DFT results

DFT-PBEsol predicts that a (10-10) film of TiNbNi2Zn2 (about 15 Å thick, with Pd for the outermost Ni) has a mean distance to the nearest neighbour of 2.482 Å, a height between the outermost atoms of 13.73 Å and a distance from a replaced site to the nearest atom of the rest of the film of 2.519 Å.
DFT-PBEsol predicts that a (10-10) film of WCr2 (about 8 Å thick, with Mo for the outermost Cr) has a mean distance to the nearest neighbour of 2.411 Å, a height between the outermost atoms of 7.411 Å and a distance from a replaced site to the nearest atom of the rest of the film of 2.407 Å.
DFT-HSE06 gives the (100) surface of MgGaNO (space group Pca21) (14.0 Å film) a mean distance to the nearest neighbour of 1.907 Å, a distance between the film's outermost nuclei of 12.26 Å and a shortest distance between two atoms of 1.789 Å.
DFT-r2SCAN gives NbSiSb(100) (space group No. 129) (3.6 Å thick film) a mean distance to the nearest neighbour of 2.586 Å, a distance between the film's outermost nuclei of 2.003 Å and a shortest distance between two atoms of 2.416 Å.
DFT-r2SCAN predicts that ZnAuPdSc(110) (space group No. 216) (9.0 Å thick film) has a mean distance to the nearest neighbour of 2.638 Å, a distance between the film's outermost nuclei of 7.780 Å and a shortest distance between two atoms of 2.559 Å.
DFT-HSE06 predicts that CuFrO(100) (space group No. 63) (6.1 Å thick film) has a mean distance to the nearest neighbour of 2.168 Å, a distance between the film's outermost nuclei of 3.494 Å and a shortest distance between two atoms of 1.821 Å.
DFT-r2SCAN gives AlGaIrCa(11-20) (space group No. 160) (8.5 Å thick film) a mean distance to the nearest neighbour of 2.575 Å, a distance between the film's outermost nuclei of 6.534 Å and a shortest distance between two atoms of 2.413 Å.
DFT-r2SCAN predicts that OsThSi3(100) (space group No. 107) (10.5 Å thick film) has a mean distance to the nearest neighbour of 2.501 Å, a distance between the film's outermost nuclei of 8.630 Å and a shortest distance between two atoms of 2.296 Å.